First-principles data

| Formula | Space group | Case | Method | Result |
|---|---|---|---|---|
| YZn3Cu2 | #65 | - | DFT (PBEsol) | density of electronic states g(E) within roughly 0.2 eV on either side of the Fermi level 0.477 states/eV per atom; arithmetic mean of the Voigt and Reuss shear moduli 49.57 GPa; isotropic Young's modulus in the Voigt–Reuss–Hill (VRH) scheme 128.7 GPa; Poisson's ratio νH in the Hill approximation 0.298; longitudinal sound velocity vl (polycrystalline) 4.822 km s⁻¹; transverse sound velocity vt of the polycrystalline aggregate 2.587 km s⁻¹ |
| In2Te | #63 | +2% biaxial strain in the (100) plane, other dimensions held | DFT (r2SCAN) | density of electronic states g(E) within roughly 0.2 eV on either side of the Fermi level 0.354 states/eV per atom; E_strained − E_unstrained 4.925 meV per atom; mean biaxial stress (tension positive) 1.177 GPa |
| Fe2Co3Ge | #164 | -2% uniaxial strain along [0001] | WC | density of electronic states g(E) within roughly 0.2 eV on either side of the Fermi level 0.879 states/eV per atom; spin polarization near the Fermi level -59.66 %; maximum local spin moment 2.770 Bohr magnetons |
| Ti2InN | #166 | - | HSE12s | density of electronic states g(E) within roughly 0.2 eV on either side of the Fermi level 0.398 states/eV per atom; mean magnitude of the group velocity on the Fermi surface 3.353 10⁵ m/s |
| SrCuGa3 | #107 | - | hybrid DFT (HSE06) | density of electronic states g(E) within roughly 0.2 eV on either side of the Fermi level 0.308 states/eV per atom |
| Ba2GaAl | R3m | - | vdW-DF3-opt2 | density of electronic states g(E) within roughly 0.2 eV on either side of the Fermi level 0.705 states/eV per atom; mean magnitude of the group velocity on the Fermi surface 2.459 10⁵ m/s |
| ScZr4 | #87 | - | rev-vdW-DF2 | density of electronic states g(E) within roughly 0.2 eV on either side of the Fermi level 1.524 states/eV per atom |
| fluorite-type AuIn2 | - | +0.8% uniaxial strain along [111] | MS1 | density of electronic states g(E) within roughly 0.2 eV on either side of the Fermi level 0.326 states/eV per atom; mean magnitude of the group velocity on the Fermi surface 11.84 10⁵ m/s; E_strained − E_unstrained -0.283 meV per atom; uniaxial stress (tension positive) -0.026 GPa |
| VIr3 | Pm-3m | +3% uniaxial strain along [001] | rSCAN | density of electronic states g(E) within roughly 0.2 eV on either side of the Fermi level 0.504 states/eV per atom; mean magnitude of the group velocity on the Fermi surface 5.051 10⁵ m/s |
| Ba2NiGe | R3m | - | hybrid DFT (HSE06) | density of electronic states g(E) within roughly 0.2 eV on either side of the Fermi level 0.415 states/eV per atom; mean magnitude of the group velocity on the Fermi surface 3.983 10⁵ m/s |
| CoNiAl2 | #123 | - | DFT (PBEsol) | density of electronic states g(E) within roughly 0.2 eV on either side of the Fermi level 0.611 states/eV per atom; mean magnitude of the group velocity on the Fermi surface 4.029 10⁵ m/s; spin polarization near the Fermi level -1.81 %; maximum local spin moment 0.369 Bohr magnetons |
| Ta4RuCo | #97 | - | DFT (r2SCAN) | density of electronic states g(E) within roughly 0.2 eV on either side of the Fermi level 0.869 states/eV per atom; arithmetic mean of the Voigt and Reuss shear moduli 65.84 GPa; isotropic Young's modulus in the Voigt–Reuss–Hill (VRH) scheme 180.6 GPa; single-crystal elastic constant C11 338.7 GPa; single-crystal elastic constant C12 213.2 GPa; single-crystal elastic constant C13 157.7 GPa |